DFT results

The reaction WCl5 → WCl3* + Cl* + Cl* (in which further bonds part too) on clean Ru(0001) surface (1.01 nm² surface unit cell) was studied in r2SCAN+rVV10, where its W–Cl separation at the saddle point for the bond that breaks equals 3.11 Å, its lower limit on the imaginary-mode wavenumber at the TS equals 120 cm⁻¹ and its zero-point energy correction to the transition-state energy relative to the separated reactants equals 0.01 eV.
A Mn_Si center in β-Si3N4 (charge 0, spin 3/2, about Cs symmetry, nucleus: N with 2 Si at 1.72 Å and 1 Mn at 1.83 Å, 1.83 Å from the atom with the most spin) was studied in r2SCAN on HSE06 geometries (remark: in a test radical the isotropic part was over 25% off the all-electron value), where its isotropic ¹⁴N hfcc equals -2.34 MHz and its ¹⁴N anisotropic hyperfine constant b (A∥ = a + 2b) equals 1.96 MHz.
Si on Ga's site next to Zn on Ga's site in InGaZnO4 (P2/m) (with its cations ordered, in its lowest form at each charge) was studied in HSEsol (remark: the supercell may bias an open shell's anisotropy; not checked against measurements), where its lowest principal value of the force dipole tensor at defect charge q = +1, Fermi level at the top of the valence band (positive when it dilates the crystal) equals -1.7 eV, its elastic dipole P_mid (intermediate eigenvalue, positive for outward expansion of the crystal), charge +1, EF = VBM equals -1.5 eV and its largest eigenvalue of the defect force-dipole tensor at charge +1, with the Fermi level at the valence band edge (positive when the defect expands the lattice) equals 6.8 eV.
Within r2SCAN+rVV10, monoclinic Hf0.5Zr0.5O2 (P21/c) alloyed with La and W at 12.5% and 6.25% of the metal sites, respectively (zero pressure, one Hf13Zr13La4W2O64 SQS) (remark: the monoclinic phase is strongly distorted) is found to have a lattice parameter β of the monoclinic cell of 96.2 degrees and a volume per cation of 36.40 Å3.
Within LDA, polar Pca2₁ ZrO2 containing Sb on 18.8% of cation sites together with compensating O-site vacancies on 4.69% of O sites (zero pressure, one Zr26Sb6O61 SQS) (remark: not checked against measurements; uncertain, as one strain is very soft) is found to have a Hill average of the bulk modulus, KH of 175 GPa and a GH of 83 GPa.
Within DD-RSH-CAM, a Fe_C center in diamond (C) is found to have a Fe–C nearest-neighbour bond length for charge +1 of 1.75 Å, a Fe displacement from the ideal lattice site, charge state +1 of 0.04 Å, a Fe–C nearest-neighbour bond length for charge 0 of 1.72 Å, a Fe displacement from the ideal lattice site, charge state 0 of 0.02 Å, a Fe–C nearest-neighbour bond length for charge -1 of 1.74 Å and a Fe displacement from the ideal lattice site, charge state -1 of 0.10 Å.
Within LAK on r2SCAN geometries, an O atom (bonded to 1 In, 1 Ga and 2 Zn at 1.83 to 2.42 Å) in amorphous oxide with a metal composition of In:Ga:Zn = 3:1:2 (melt-quench model no. 6, without defects) (remark: such values missed their lab check; a learned potential made the glass; the sign means little, as η is near 1) is found to have a ¹⁷O quadrupole coupling C_Q (eQV_zz/h) of 3.23 MHz.
an isolated pair of neutral H and Au atoms (lowest electronic state found, relative to the separate atoms) was studied in scalar-relativistic LDA (remark: not checked against measurements), where its E_int at R = 0.3 Å equals 524.6 eV, its E_int at R = 0.35 Å equals 360.8 eV, its E_int at R = 0.4 Å equals 254.5 eV, its E_int at R = 0.45 Å equals 182.3 eV, its E_int at R = 0.5 Å equals 132.0 eV and its E_int at R = 0.6 Å equals 70.84 eV.